Crystal  Symmetry  System  Theory  Remark  Result
adsorbate-free rutile-type TiO2(110)  -  ordered monolayer of the phosphonic acid C11H25O3P (R-PO(OH)2 → RPO3H* + H*, R = undecyl, H* on a surface anion), 2.61 molecules per nm², 1 per cell  rev-vdW-DF2  sensitive to the slab's thickness  number of gauche bonds in the tails 0 per cell; mean number of bonds to the surface 2 per molecule; mean bond length from the molecule's O to the surface's Ti 2.04 Å
(2×1)-reconstructed Si0.5Ge0.5(100) surface with each dimer atom terminated by one hydrogen atom  -  etch step H(g) → H (on the site's neighbour Si), with the surface's Ge-Si parted (the first reaction of H• near the Si-Si back bond of (*GeH)(*Si)2SiH), near the site: one Si that starts bonded to Si at 2.35, Ge at 2.38, Ge at 2.40 and Ge at 2.41 Å, 1.22 nm² cell  rev-vdW-DF2//r2SCAN+rVV10  not checked against measurements; one random arrangement of the alloy  reaction energy (from the separated reactants to the product) -1.35 eV
hydroxylated monoclinic ZrO2 (001) surface with a bridging-OH density of 7.5 nm⁻²  -  recoil ejection of H from the surface, kick along the outward normal to the H atom, which has 1 H-O bond to the surface and is outermost, 1.07 nm² cell at 0 K, one trajectory after a recoil of 6.695 eV  r2SCAN molecular dynamics  -  rise of the H (at 1.56 fs) 0.53 Å; rise of the H (at 3.48 fs) 1.04 Å; rise of the H (at 6.55 fs) 1.54 Å; rise of the H (at 11.37 fs) 2.05 Å; rise of the H (at 16.3 fs) 2.52 Å
rhombohedral Bi2Te3  -  Sn at the Te position, on the 6c site with 3 Bi + 2 Te neighbours at a mean 3.36 Å, with the pure elements as reservoirs  HSE06  a lower state may be missing; not checked against measurements  formation energy with Fermi level at valence band top (charge +4) 0.22 eV; formation energy with Fermi level at valence band top (charge -2) 2.39 eV
reaction IrCp(CO)2(g) + 1/2 H2(g) → Ir(s) + CpH(g) + 2 CO(g)  -  -  rev-vdW-DF2  this method missed its lab check, putting depositions too far uphill  electronic reaction energy 1.17 eV; reaction free energy with each gas at 1 bar (200 °C) 0.04 eV; reaction free energy with each gas at 1 bar (300 °C) -0.18 eV; reaction free energy with each gas at 1 bar (400 °C) -0.40 eV
N6 Ta5  P6_3/mcm, #193  Ga interstitial migration  r2SCAN  not checked against measurements; the ideal crystal is unstable in this method; may be a little too low, as the path may rely on the cell's periodic images  migration barrier (within the (001) plane) 3.64 eV; upper bound on the migration barrier (in all three dimensions) 6.02 eV; solution energy at the highest saddle (against bulk Ga) 6.86 eV
As1 Ga1  -  complex of antisite Ga on the As sublattice and S at the As position, charge -1, atom: S with 4 Ga at 2.42 to 2.59 Å, part of the defect  r2SCAN  -  Bader charge of S (ground state) -0.88 e
GeSe (amorphous)  -  reaction Ge-Ge + HF → Ge-F + H-Ge of one molecule with one Ge-Ge bond, at one 2.5 Å bond picked for a low product, with the attacked Ge bonded to 3 Se and 1 Ge, and the leaving Ge to 4 Ge at angles of 82°, 107° and 112° to the bond  PBE0-D3(BJ) on r2SCAN+rVV10 geometries  the same calculation in r2SCAN+rVV10 missed its lab check on reaction energies; a learned potential made the glass  reaction energy (from the free gas and the empty glass, negative if favourable) -0.10 eV
Ga1 N1  -  Rh at the Ga position, charge +1, spin 1/2, about C1 symmetry, nucleus: Ga with 4 N at 1.93 to 1.99 Å, 3.24 Å from the atom with the most spin  DD-PBE0 on HSE06 geometries  -  quadrupole coupling eQVzz/h of ⁶⁹Ga 14.1 MHz; net spin on the atom (in its Voronoi cell) 0.005 electrons
ordered In0.5Al0.5P  P-4m2, #115  Ti at the In position  HSE06  -  distance from the Ti atom to its nearest neighbour, P (charge +1) 2.40 Å; displacement of the Ti atom from the lattice site (charge +1) 0.02 Å; distance from the Ti atom to its nearest neighbour, P (charge 0) 2.46 Å; displacement of the Ti atom from the lattice site (charge 0) 0.01 Å; distance from the Ti atom to its nearest neighbour, P (charge -1) 2.49 Å; displacement of the Ti atom from the lattice site (charge -1) 0.01 Å
reaction (Cp)* → CHCHCHCHCH* on Si-terminated Mo5Si3(110)  -  -  harmonic transition-state theory on r2SCAN+rVV10//rev-vdW-DF2  the same calculation in rev-vdW-DF2 missed its lab check on barriers  log10 of the forward rate constant in s⁻¹ (200 °C) 6.4; log10 of the forward rate constant in s⁻¹ (300 °C) 7.6; log10 of the forward rate constant in s⁻¹ (400 °C) 8.4; log10 of the backward rate constant in s⁻¹ (300 °C) 4.3
1L-SnTe in the SnS-type phase  -  at -1% biaxial strain, in a form that is relaxed from a start with the two planes slid opposite ways, and the metals close together between the chalcogens, on the polar form's lattice  r2SCAN+rVV10  not checked against measurements  energy relative to the polar form 144.48 meV per 4-atom cell